Computed values

SrAuIn in Pnma, no. 62, (100) surface plane by DFT-r2SCAN -> work function Φ 2.53 eV
YHfN2 in R-3m, no. 166, (10-17) surface plane by DFT-PBEsol -> work function Φ 2.49 eV